First-principles data

Q: What does PBEsol on HSE06 geometries give for Ba on Hf's site next to C on O's site in monoclinic HfO2 (space group P21/c) (charge +1, spin 1/2, on the O site with 3 Hf at a mean 2.08 Å, about C1 symmetry, nucleus: Hf with 6 O at 2.07 to 2.22 Å and 1 C at 2.37 Å, 2.37 Å from the atom with the most spin) (remark: this charge is never the stable one)?
A: The local spin population from Voronoi analysis is 0.023 electrons.